{"formula": "tetragonal ordered Cd₀.₅Hg₀.₅SiP₂", "sg": "I4̄", "xc": "PET-OMat-S (machine-learned potential)", "lowest optical phonon at the zone centre (negative if imaginary) [cm⁻¹]": 55.06}
{"formula": "tetragonal SnCoLa₅", "sg": "P4/mmm", "case": "ε_biax = -3.6% in the (001) plane", "xc": "PBEsol+DMFT", "largest lasting moment of a d shell in the paramagnet [μB]": 0.167, "largest instantaneous moment of a d shell [μB]": 1.481, "mass enhancement of the quasiparticles": 1.052}
{"formula": "Zr2TiV6Mn3", "sg": "Immm", "case": "-0.5% uniaxial strain along [001]", "xc": "r²SCAN", "calculated band gap [eV]": 0.00}
{"formula": "Pb2CoO2Cl2", "sg": "I4/mmm", "xc": "r2SCAN+rVV10", "volume [Å³ per atom]": 18.1}
{"formula": "1T-NbS₂", "xc": "DFT-LDA", "density of states within about 0.2 eV of the Fermi level [states/eV per atom]": 0.519, "mean Fermi velocity [10⁵ m/s]": 5.076, "energy relative to the R3m structure [meV/atom]": 26.62}
{"formula": "orthorhombic Fe₃B", "sg": "Pnma", "case": "ε_biax = +2% in the (010) plane", "xc": "PBEsol+DMFT", "largest lasting moment of a d shell in the paramagnet [μB]": 1.398, "largest instantaneous moment of a d shell [μB]": 2.171, "mass enhancement of the quasiparticles": 2.554}
{"formula": "hexagonal Sn₂Rh₃Ba", "sg": "P6/mmm", "xc": "SevenNet-0 (machine-learned potential)", "elastic constant C44 [GPa]": 46.05, "Poisson's ratio (Hill average)": 0.325, "longitudinal speed of sound in a polycrystal [km/s]": 4.031, "transverse speed of sound in a polycrystal [km/s]": 2.054, "elastic Debye temperature [K]": 246.4}
{"formula": "rhombohedral Ge₆TiTe₈", "sg": "R3̄", "xc": "r2SCAN+rVV10", "electron effective mass [electron masses]": 0.68}
{"formula": "monoclinic ordered CsAuSe₀.₅S₂.₅", "sg": "C2", "xc": "HSE", "calculated smallest direct gap [eV]": 2.926}
{"formula": "orthorhombic PdTl₂Se₂", "sg": "Immm", "xc": "r²SCAN", "density [g/cm³]": 8.373, "mean distance to the nearest neighbour [Å]": 2.816, "lattice constant a [Å]": 3.721, "lattice constant b [Å]": 7.575, "lattice constant c [Å]": 9.473, "mean distance from the Tl site to its 17 nearest neighbours [Å]": 3.764}
{"formula": "monoclinic VSnS₃Se", "sg": "Pm", "xc": "r2SCAN+rVV10", "calculated band gap [eV]": 0.00}
{"formula": "rhombohedral InTlF₆", "sg": "R3̄", "xc": "HISS", "calculated smallest direct gap [eV]": 5.590}
{"formula": "orthorhombic Ru₄OsCrTa₆", "sg": "Immm", "xc": "HSE", "calculated band gap [eV]": 0.00}
{"formula": "orthorhombic Co₄TaTi₃Ge₄", "sg": "Pmm2", "xc": "r²SCAN", "density of states within about 0.4 eV of the Fermi level [states/eV per atom]": 0.830}
{"formula": "orthorhombic Ni₃CoMn₄", "sg": "Fmm2", "xc": "GGA-PBEsol", "formation energy [eV per atom]": -0.07}
{"formula": "tetragonal GeMg₄O₅", "sg": "I4/mmm", "case": "in the unit cell of CdMg₄O₅", "xc": "r²SCAN", "calculated band gap [eV]": 0.00}
{"formula": "rhombohedral Al₁₃C₂", "sg": "R3̄m", "xc": "HISS", "volume [Å³ per atom]": 20.5}
{"formula": "rhombohedral SnPdF₆", "sg": "R3̄m", "xc": "vdW-DF-C09", "hole mass (harmonic mean over directions) [m_e]": 1.725}
{"formula": "hexagonal TiHfP", "sg": "P6̄2m", "case": "+1% uniaxial deformation along [112̄0]", "xc": "r²SCAN", "volume [Å³ per atom]": 16.0}
{"formula": "monoclinic Sc₅GeSeS₄", "sg": "C2/m", "case": "ε_biax = +1.2% in the (010) plane", "xc": "r²SCAN", "volume [Å³ per atom]": 20.7}
{"formula": "Ca2SeF2", "sg": "P-3m1", "xc": "HSE", "calculated smallest direct gap [eV]": 3.855, "shear modulus (Hill average) [GPa]": 36.14, "Young's modulus (Hill average) [GPa]": 90.74, "elastic constant C11 [GPa]": 96.13, "elastic constant C12 [GPa]": 34.06, "elastic constant C13 [GPa]": 44.65}
{"formula": "IrAg", "sg": "Pm-3m", "xc": "r²SCAN", "volume [Å³ per atom]": 15.5}
{"formula": "tetragonal FeOsCaP₂", "sg": "I4̄m2", "xc": "vdW-DF2", "remark": "doubtful: it relaxed to a cell whose proportions differ from the given one's by over 8%", "formation energy [eV per atom]": -0.61}
{"formula": "trigonal CdTe", "sg": "P3̄m1", "xc": "HSE06+D3(BJ)", "calculated band gap [eV]": 1.61, "observed": "CdTe (F-43m): band gap = 1.45 eV (bulk)"}
{"formula": "cubic TaSn₂ScO₆", "sg": "Fm3̄m", "xc": "HSE", "volume [Å³ per atom]": 13.3}
{"formula": "MgMn7S4Se4", "sg": "P3m1", "xc": "HSE", "remark": "not the ground state", "magnetic moment [μB per atom]": 2.19}
{"formula": "tetragonal Sn₄CuPd", "sg": "P4/mmm", "case": "+0.75% uniaxial deformation along [001]", "xc": "PET-OMat-S (machine-learned potential)", "energy relative to the unstrained cell [meV/atom]": 0.108, "uniaxial stress, positive in tension [GPa]": 0.198}
{"formula": "orthorhombic InCo₃Mn₂", "sg": "Cmmm", "case": "in the unit cell of Mn₂Co₃Al", "xc": "GGA-PBEsol", "magnetic moment [μB per atom]": 1.35}
{"formula": "SnZrS₂Se₂", "case": "two-dimensional crystal", "xc": "WC", "density of states within about 0.2 eV of the Fermi level [states/eV per atom]": 0.142}
{"formula": "rhombohedral SnY₄Mg₃", "sg": "R3̄m", "xc": "WC", "remark": "doubtful: it includes the strain energy of another functional's geometry", "formation energy [eV per atom]": -0.31}
{"formula": "CuPN2", "sg": "I-42d", "case": "+0.8% biaxial strain in the (100) plane", "xc": "HSE", "calculated smallest direct gap [eV]": 3.762, "energy relative to the unstrained cell [meV/atom]": 1.257, "mean in-plane stress, positive in tension [GPa]": 2.866}
{"formula": "monoclinic Rh₃IrMo₈Nb₄", "sg": "Cm", "case": "ε_biax = -1.5% in the (001) plane", "xc": "HSE", "calculated band gap [eV]": 0.00}